Computed values

compound; symmetry; system; method; result
As2 In3 Li1 S2; P-4m2; -; the RPA on the bulk modulus (on r²SCAN's orbitals); bulk modulus in the random-phase approximation 47.8 GPa
SrMg5P4 (strontium magnesium phosphide); P-3m1; -; AFQMC on cohesion (against r²SCAN+rVV10); cohesive energy correction ΔE_coh from AFQMC -0.22 eV per atom
Ag3BiTe3 (silver bismuth telluride); R-3; compare: mixture; PBEsol; "PBEsol equilibrium volume 27.05 A^3/atom; PBEsol formation energy -0.072 eV per atom"
CaGaAs (calcium gallium arsenide); Pnma; (001) slab; r2SCAN; surface energy γ 0.70 J m⁻²
Y3ZnIn2 intermetallic; P4/mmm; (102) slab; PBEsol; surface energy γ 1.20 J m⁻²
Li3SrCuN2 (lithium strontium copper nitride); Imma; -; r2SCAN; "density 3.46 g cm⁻³; signed distance to the hull of all other phases (positive above) 17 meV/atom; energy of cohesion 3.35 eV per atom"
BaIn2Sb4 (barium indium antimonide); Pnma; -; r²SCAN+rVV10; B_0 38 GPa
elpasolite K2LiAlF6; -; -; AFQMC on the volume (against r²SCAN); AFQMC volume correction -0.2 %
Hf(CN2)2; Pbcn; -; r²SCAN+rVV10; total magnetic moment per atom 0.00 μB per atom
Na2LiP (sodium lithium phosphide); P63/mmc; -; AFQMC on cohesion (with the RPA's size correction); "AFQMC cohesive energy 2.39 eV per atom; correlation share of E_coh 44.2 %"
Bi7Ta3O18 (bismuth tantalum oxide); P1; -; HSE06; calculated band gap 3.66 eV
MnCo3B4; Pm; -; r2SCAN; "modulus of rigidity 143 GPa; E 363 GPa"
RbK2Ag3P2 (rubidium potassium silver phosphide); R-3m; -; AFQMC on cohesion (against r²SCAN+rVV10); cohesive energy correction ΔE_coh from AFQMC -0.19 eV per atom
Mg2 S1 Se2 Zn1; Cmc21; -; r2SCAN; "density 3.54 g cm⁻³; signed distance to the hull of all other phases (positive above) 29 meV/atom; energy of cohesion 3.45 eV per atom"
Ag2 Mg1 Se4 Si1; I-4; -; r²SCAN+rVV10; "density 4.90 g cm⁻³; signed distance to the hull of all other phases (positive above) 32 meV/atom; energy of cohesion 3.56 eV per atom"
Zr2AlSi; Amm2; -; r2SCAN; "density 5.25 g cm⁻³; signed distance to the hull of all other phases (positive above) 24 meV/atom; energy of cohesion 5.69 eV per atom; N(E_F) 0.48 per eV per atom"